Calculated properties

Fe₆SrSb in P1̄ by r2SCAN meta-GGA (remark: the magnetic order is undecided) -> net spin moment 2.0 Bohr magnetons per atom
Cr3CP in Cmcm by r2SCAN meta-GGA -> formation enthalpy -0.2 eV/atom